First-principles data

La3In4Ge2 in C2/m | PBEsol | density of states within about 0.2 eV of the Fermi level: 0.405 states/eV per atom
MgPd5Al2 in I4/mmm | r2SCAN | elastic constant C33: 177.7 GPa | elastic constant C44: 81.22 GPa | Poisson's ratio (Hill average): 0.333 | longitudinal speed of sound in a polycrystal: 5.089 km/s | transverse speed of sound in a polycrystal: 2.546 km/s | elastic Debye temperature: 347.0 K